DFT results

| formula | symmetry | system | method | density of states N(E) averaged over approximately E$_{F}$ ± 0.2 eV [states/eV per atom] |
|---|---|---|---|---|
| NaOsOCl4 | C2/m | sheet, 1 layer | rev-vdW-DF2 | 0.759 |